{"formula": "Sc6FeAg2", "sg": "Amm2", "case": "+1.6% biaxial strain in the (010) plane", "xc": "GGA-PBEsol", "volume [Å³/atom]": 20}
{"formula": "intermetallic Zr5Rh4Co", "sg": "P4/mmm, #123", "case": "constrained to the Ti5Rh4Co lattice", "xc": "r²SCAN", "density of states within about 0.2 eV of the Fermi level [states/eV per atom]": 0.798}